- interstitial B at the Σ5 (310)[001] symmetric tilt grain boundary in bcc Mo, one B atom per 0.31 nm² of boundary, pulled along its normal at 0 K with the lateral lattice held, 52-site bicrystal 5.2 Å across at its narrowest with boundaries 13 Å apart: r²SCAN mean lateral stress (at the highest normal stress, tension positive) 17.2 GPa, shear stress on the boundary plane (at the highest normal stress) 0.7 GPa
- the Σ9 (114)[1-10] symmetric tilt grain boundary in bcc W, pulled along its normal at 0 K with the lateral lattice held, 34-site bicrystal 4.5 Å across at its narrowest with boundaries 13 Å apart, 520 eV cutoff: r²SCAN mean lateral stress (at the highest normal stress, tension positive) 18.6 GPa, shear stress on the boundary plane (at the highest normal stress) 0.0 GPa